DFT results

When SrCaRu2O6 [P4/mmm, tetragonal] is calculated with GGA-PBEsol (remark: doubtful), the spectral reflectance at 589 nm is 11.79 %, the real part of the complex refractive index at 589 nm is 1.987, the optical constant k at λ = 589 nm is 0.298 and the real part of the complex refractive index at 193 nm is 1.917.
We ran GGA-PBEsol on MoNbGe2 [P-6m2, hexagonal] (at p = 5 GPa) and found that its spectral reflectance at 589 nm is 38.67 %, its real part of the complex refractive index at 589 nm is 2.655, its real part of the complex refractive index at 193 nm is 2.000 and its optical constant k at λ = 193 nm is 2.048.
We ran r²SCAN on Cu2GeP2 [I-42d, tetragonal] (same cell size and shape as Cu2SiP2) and found that its spectral reflectance at 589 nm is 46.83 %, its real part of the complex refractive index at 589 nm is 5.149, its optical constant k at λ = 589 nm is 0.960, its real part of the complex refractive index at 193 nm is 1.718 and its optical constant k at λ = 193 nm is 2.412.
When MgZr3C [Pm-3m] is calculated with r²SCAN, the spectral reflectance at 589 nm is 45.64 %, the real part of the complex refractive index at 589 nm is 3.542, the optical constant k at λ = 589 nm is 2.331, the real part of the complex refractive index at 193 nm is 1.908 and the optical constant k at λ = 193 nm is 1.862.
When Pd3Al [I4/mmm, tetragonal] is calculated with r²SCAN-L, the spectral reflectance at 589 nm is 62.24 %, the real part of the complex refractive index at 589 nm is 2.624, the optical constant k at λ = 589 nm is 3.829, the real part of the complex refractive index at 193 nm is 1.434 and the optical constant k at λ = 193 nm is 1.395.
When 1T-palladium diselenide [P-3m1, trigonal] (+2% uniaxial deformation along [1-100]) is calculated with LDA, the spectral reflectance at 589 nm is 69.78 %, the real part of the complex refractive index at 589 nm is 2.615, the optical constant k at λ = 589 nm is 4.641, the real part of the complex refractive index at 193 nm is 1.781 and the optical constant k at λ = 193 nm is 1.101.
We ran r²SCAN on Rb2Ga2PbSn [P4mm, tetragonal] (remark: doubtful) and found that its spectral reflectance at 589 nm is 31.20 % and its optical constant k at λ = 589 nm is 1.398.
When Mg2Zn2SSe3 [P-421m, tetragonal] is calculated with HSE06+BSE, the spectral reflectance at 589 nm is 19.18 % and the real part of the complex refractive index at 589 nm is 2.558.
We ran vdW-DF2 on manganese tetraboride [Pnnm, orthorhombic] (+2.25% uniaxial deformation along [100]) and found that its spectral reflectance at 589 nm is 46.58 %, its real part of the complex refractive index at 589 nm is 4.719, its optical constant k at λ = 589 nm is 1.622, its real part of the complex refractive index at 193 nm is 2.134 and its optical constant k at λ = 193 nm is 1.926.
When Sr2ZrO2S2 [I4/mmm, tetragonal] is calculated with HSE06+BSE, the spectral reflectance at 589 nm is 17.19 % and the real part of the complex refractive index at 589 nm is 2.417.
When Ti6InGaN2 [P4/mmm, tetragonal] is calculated with r²SCAN, the spectral reflectance at 589 nm is 53.36 %, the real part of the complex refractive index at 589 nm is 4.150, the optical constant k at λ = 589 nm is 3.011, the real part of the complex refractive index at 193 nm is 1.302 and the optical constant k at λ = 193 nm is 2.490.
We ran mTASK on CdPbP2 [P-4m2, tetragonal] and found that its spectral reflectance at 589 nm is 31.09 %, its real part of the complex refractive index at 589 nm is 2.905, its optical constant k at λ = 589 nm is 1.270, its real part of the complex refractive index at 193 nm is 1.966 and its optical constant k at λ = 193 nm is 1.998.